First-principles data

We ran DFT-PBEsol on Al₃InP₄ in No. 215 (+1% isotropic strain within the (001) plane) and found that its hole effective mass (harmonic mean over directions) is 0.351 m_e, its energy relative to the unstrained structure is 1.478 meV atom⁻¹ and its mean biaxial stress (tension positive) is 1.108 GPa. When LiBiO₂ in No. 141 is calculated with DFT-PBE, the calculated E_gap is 0.53 eV. We ran DFT-PBEsol on Co₃NiGe₂ in No. 6 (applied [100]–[010] shear of +1.5%) and found that its net magnetic moment μ is 0.26 μB per atom. We ran DFT-PBEsol on BaSrSnTiO₆ in No. 47 (+0.5% axial strain in the [001] direction) and found that its hole effective mass (harmonic mean over directions) is 1.070 m_e, its energy relative to the unstrained structure is 0.225 meV atom⁻¹ and its axial stress under uniaxial loading (tensile positive) is 1.296 GPa. We ran DFT-PBEsol on CdNi₂O₄ in No. 227 (FM spin arrangement) and found that its atomic volume is 10.7 Å³ per atom. We ran DFT-PBE on Ti₃WGe₈ in No. 38 and found that its near-Fermi-level density of states (DOS, window half-width ≈ 0.4 eV) is 0.566 states/eV per atom. We ran DFT-PBE on ScNbNi₂ in No. 6 (+3% [001] uniaxial strain, lateral dimensions fixed) and found that its mean NN distance is 2.634 angstrom, its distance from nickel to the closest atom in its first coordination shell is 2.621 angstrom and its distance from nickel to the furthest atom in its first coordination sphere is 3.060 angstrom. When BaCaTi₂O₆ in No. 38 is calculated with DFT-PBE, the atomic volume is 12.6 Å³ per atom.